[RPBE//r2SCAN+rVV10] 4H-polytype SiC(0001) with a single H on each top Si atom, after it has adsorbed 4.1 HCl per nm², reaction HCl(g) → HCl(surface, split or whole), lateral cell area of 0.98 nm² (remark: r2SCAN+rVV10 missed its lab check on metals; a rebuilt layer, which a real surface needn't reach; on the hexagonally stacked one of this polytype's two terraces): avg. reaction energy, zero to current coverage = -0.22 eV, interval-averaged reaction energy (coverage from 3.1/nm² to the current coverage) = -0.39 eV
[rev-vdW-DF2//r2SCAN+rVV10] H-covered GaN(10-10) at a coverage of 18.3 H atoms/nm², starting from the clean surface, reaction H(g) → H(surface), lateral cell area of 0.99 nm² (remark: not checked against measurements; a rebuilt layer, which a real surface needn't reach): avg. reaction energy, zero to current coverage = -2.94 eV
[r2SCAN+rVV10] Ge(110):H with one H on every top-layer Ge atom, after uptake of 0.7 HF per nm², reaction HF(g) → HF(surface, split or whole), lateral cell area of 1.36 nm² (remark: this method missed its lab check on metals; a rebuilt layer, which a real surface needn't reach): avg. reaction energy, zero to current coverage = 0.13 eV
[rev-vdW-DF2//r2SCAN+rVV10] Au(111) slab, initially bare, with F surface coverage of 6.9 atoms per square nanometre, reaction F(g) → F(surface), lateral cell area of 0.87 nm² (remark: r2SCAN+rVV10 missed its lab check; a rebuilt layer, which a real surface needn't reach): avg. reaction energy, zero to current coverage = -2.83 eV
[rev-vdW-DF2//r2SCAN+rVV10] rearranged form of bare β-Si3N4(0001), after adsorbing 2.7 H per nm², reaction 1/2 H2(g) → H(surface), 1.50 nm² cell (remark: not checked against measurements; its edge-sharing tetrahedra may be unusually reactive): avg. reaction energy, zero to current coverage = -1.33 eV
[RPBE//r2SCAN+rVV10] SnO2(110) (rutile, initially clean) following 1:2 O-to-F exchange of 3.1 O/nm², reaction O(surface) + F2(g) → 2 F(surface) + 1/2 O2(g), lateral cell area of 1.29 nm² (remark: not checked against measurements; sensitive to the slab's thickness): avg. reaction energy, zero to current coverage = -4.38 eV
[HSE06//r2SCAN+rVV10] fluorinated anatase TiO2(001) slab with 4.7 terminal F nm⁻², in which 4.7 O nm⁻² have been exchanged, each for 2 F, reaction O(surface) + F2(g) → 2 F(surface) + 1/2 O2(g), lateral cell area of 1.28 nm² (remark: not checked against measurements; a rebuilt layer, which a real surface needn't reach): avg. reaction energy, zero to current coverage = -4.36 eV
[RPBE//r2SCAN+rVV10] initially clean m-WO3(001) after O → 2 Cl exchange at 1.8 O sites per nm², reaction O(surface) + Cl2(g) → 2 Cl(surface) + 1/2 O2(g), lateral cell area of 1.08 nm² (remark: not checked against measurements): avg. reaction energy, zero to current coverage = 0.93 eV
[r2SCAN+rVV10] Rh(100) slab, initially bare, with Cl surface coverage of 0.9 atoms per square nanometre, reaction HCl(g) → Cl(surface) + 1/2 H2(g), lateral cell area of 1.15 nm² (remark: this method missed its lab check; its electronic state is in doubt): avg. reaction energy, zero to current coverage = -1.79 eV
[r2SCAN+rVV10] rearranged form of bare C54-TiSi2(001), after adsorbing 3.8 F per nm², reaction 1/2 F2(g) → F(surface), 1.57 nm² cell (remark: not checked against measurements; a rebuilt layer, which a real surface needn't reach): avg. reaction energy, zero to current coverage = -4.60 eV, interval-averaged reaction energy (coverage from 0.6/nm² to the current coverage) = -4.57 eV
[RPBE//r2SCAN+rVV10] initially bare Ag(100), after adsorbing 0.8 O per nm², reaction O(g) → O(surface), 1.33 nm² cell (remark: r2SCAN+rVV10 missed its lab check): avg. reaction energy, zero to current coverage = -3.18 eV
[rev-vdW-DF2//r2SCAN+rVV10] AlN(10-10), with one NH2 on each top Al and one H on each top N, after replacing 1.1 NH2 per nm² by Br, reaction NH2(surface) + 1/2 Br2(g) → Br(surface) + 1/2 N2(g) + H2(g), 0.93 nm² cell (remark: not checked against measurements): avg. reaction energy, zero to current coverage = -0.50 eV
[HSE06//r2SCAN+rVV10] InGaZnO4 (amorphous, initially bare) after O → S substitution at 12.0 nm⁻², reaction O(surface) + H2S(g) → S(surface) + H2O(g), lateral cell area of 1.16 nm² (remark: not checked against measurements; a rebuilt layer, which a real surface needn't reach; one patch of a glass that a learned potential made; the slab may be too thin): interval-averaged reaction energy (coverage from 7.7/nm² to the current coverage) = -0.49 eV
[RPBE//r2SCAN+rVV10] S-covered TiN(100) at a coverage of 5.6 S atoms/nm², starting from the clean surface, reaction H2S(g) → S(surface) + H2(g), lateral cell area of 0.71 nm² (remark: not checked against measurements; a rebuilt layer, which a real surface needn't reach): avg. reaction energy, zero to current coverage = -0.20 eV
[rev-vdW-DF2//r2SCAN+rVV10] α-quartz SiO2(10-10) with 7.6 vicinal silanols per nm², after adsorbing 3.1 HF per nm², reaction HF(g) → HF(surface, split or whole), lateral cell area of 1.31 nm² (remark: not checked against measurements): avg. reaction energy, zero to current coverage = -0.74 eV, interval-averaged reaction energy (coverage from 1.5/nm² to the current coverage) = -0.79 eV
[r2SCAN+rVV10] W(110) slab, initially bare, with S surface coverage of 10.6 atoms per square nanometre, reaction S(g) → S(surface), lateral cell area of 0.85 nm² (remark: this method missed its lab check): avg. reaction energy, zero to current coverage = -5.76 eV
[RPBE//r2SCAN+rVV10] Ir(100) slab, initially bare, with F surface coverage of 20.4 atoms per square nanometre, reaction 1/2 F2(g) → F(surface), lateral cell area of 1.18 nm² (remark: r2SCAN+rVV10 missed its lab check; a rebuilt layer, which a real surface needn't reach): avg. reaction energy, zero to current coverage = -1.93 eV, interval-averaged reaction energy (coverage from 13.6/nm² to the current coverage) = -1.43 eV
[r2SCAN+rVV10] CoSi2(111) (Si/Co/Si trilayer termination) + 3.6 F/nm² (adsorbed on the bare surface), reaction HF(g) → F(surface) + 1/2 H2(g), lateral cell area of 1.10 nm² (remark: not checked against measurements): avg. reaction energy, zero to current coverage = -1.53 eV
[RPBE//r2SCAN+rVV10] originally bare cubic-phase TaN(100) in which 5.2 N per nm² were replaced by 2 O apiece, reaction N(surface) + 2 H2O(g) → 2 O(surface) + NH3(g) + 1/2 H2(g), lateral cell area of 0.77 nm² (remark: not checked against measurements; a rebuilt layer, which a real surface needn't reach; the slab may be too thin; the starting surface has a lower form): avg. reaction energy, zero to current coverage = -2.96 eV, interval-averaged reaction energy (coverage from 2.6/nm² to the current coverage) = -2.97 eV
[RPBE//r2SCAN+rVV10] Mo(100) slab, initially bare, with Br surface coverage of 1.3 atoms per square nanometre, reaction HBr(g) → Br(surface) + 1/2 H2(g), lateral cell area of 0.79 nm² (remark: r2SCAN+rVV10 missed its lab check; a rebuilt layer, which a real surface needn't reach; r2SCAN+rVV10's magnetism here may be an artefact): avg. reaction energy, zero to current coverage = -2.04 eV
[RPBE//r2SCAN+rVV10] silicon (100) surface, initially bare with p(2×2) buckled dimers, with 10.2 × 10¹⁴ I atoms/cm² adsorbed, reaction 1/2 I2(g) → I(surface), lateral cell area of 1.18 nm² (remark: r2SCAN+rVV10 missed its lab check on metals; a rebuilt layer, which a real surface needn't reach): avg. reaction energy, zero to current coverage = -0.75 eV, interval-averaged reaction energy (coverage from 8.5/nm² to the current coverage) = -0.17 eV
[rev-vdW-DF2//r2SCAN+rVV10] initially bare α-Al2O3(1-102), after replacing 4.1 O per nm² by S, reaction O(surface) + 1/2 S2(g) → S(surface) + 1/2 O2(g), lateral cell area of 1.22 nm² (remark: not checked against measurements): avg. reaction energy, zero to current coverage = 2.32 eV
[RPBE//r2SCAN+rVV10] initially bare diamond(100), with symmetric dimers (2×1), after adsorbing 7.9 Cl per nm², reaction 1/2 Cl2(g) → Cl(surface), 1.01 nm² cell (remark: r2SCAN+rVV10 missed its lab check on metals; r2SCAN+rVV10's magnetism here may be an artefact): avg. reaction energy, zero to current coverage = -1.52 eV, interval-averaged reaction energy (coverage from 4.0/nm² to the current coverage) = -1.36 eV
[r2SCAN+rVV10] Ta(110) slab, initially bare, with Cl surface coverage of 3.3 atoms per square nanometre, reaction HCl(g) → Cl(surface) + 1/2 H2(g), lateral cell area of 0.92 nm² (remark: this method missed its lab check): avg. reaction energy, zero to current coverage = -2.84 eV
[RPBE//r2SCAN+rVV10] Pd(111) slab, initially bare, with F surface coverage of 1.3 atoms per square nanometre, reaction HF(g) → F(surface) + 1/2 H2(g), lateral cell area of 0.79 nm² (remark: r2SCAN+rVV10 missed its lab check; its electronic state is in doubt; r2SCAN+rVV10's magnetism here may be an artefact): avg. reaction energy, zero to current coverage = 0.93 eV
[rev-vdW-DF2//r2SCAN+rVV10] initially bare Nb(110), after adsorbing 13.0 O per nm², reaction H2O(g) → O(surface) + H2(g), 0.92 nm² cell (remark: r2SCAN+rVV10 missed its lab check): avg. reaction energy, zero to current coverage = -2.13 eV
[RPBE//r2SCAN+rVV10] clean TiO2-terminated tetragonal SrTiO3(001) surface after substitution of 0.8 O nm⁻² by 2 Cl each, reaction O(surface) + 2 HCl(g) → 2 Cl(surface) + H2O(g), lateral cell area of 1.21 nm² (remark: not checked against measurements): avg. reaction energy, zero to current coverage = -1.53 eV
[(RPA+rSE)@PBEsol//r2SCAN+rVV10] surface-hydroxylated m-ZrO2(001) having 7.5 bridging hydroxyls (OH) per nm² and then taking up 1.9 HF/nm², reaction HF(g) → HF(surface, split or whole), lateral cell area of 1.07 nm² (remark: not checked against measurements; rSE may overbind here): avg. reaction energy, zero to current coverage = -1.64 eV
[rev-vdW-DF2//r2SCAN+rVV10] hydroxylated monoclinic HfO2 (001) slab, 7.6 bridging OH per nm², 1.9 OH per nm² replaced by Br, reaction OH(surface) + 1/2 Br2(g) → Br(surface) + 1/2 O2(g) + 1/2 H2(g), lateral cell area of 1.05 nm² (remark: not checked against measurements): avg. reaction energy, zero to current coverage = 1.94 eV
[RPBE//r2SCAN+rVV10] O-covered GaAs(110) at a coverage of 4.4 O atoms/nm², starting from the clean surface, reaction 1/2 O2(g) → O(surface), lateral cell area of 1.35 nm² (remark: r2SCAN+rVV10 missed its lab check on metals; a rebuilt layer, which a real surface needn't reach): avg. reaction energy, zero to current coverage = -2.15 eV, interval-averaged reaction energy (coverage from 2.2/nm² to the current coverage) = -2.11 eV
[rev-vdW-DF2//r2SCAN+rVV10] Cl-covered In0.5Ga0.5As(110) at a coverage of 2.7 Cl atoms/nm², starting from the clean surface, reaction 1/2 Cl2(g) → Cl(surface), lateral cell area of 1.46 nm² (remark: r2SCAN+rVV10 missed its lab check on metals; a rebuilt layer, which a real surface needn't reach; the alloy is an ordered stand-in): avg. reaction energy, zero to current coverage = -1.83 eV, interval-averaged reaction energy (coverage from 1.4/nm² to the current coverage) = -1.92 eV